Crystal & Space group & Theory & Remark & Energy relative to the composition-weighted average of CoAg and CoPd in their R$\bar{3}$m forms [meV per atom] \\
\hline
Co$_4$Ag$_3$Pd & R$\bar{3}$m & DFT (PBE) & doubtful: it includes the strain energy of another functional's geometry & 8.948 \\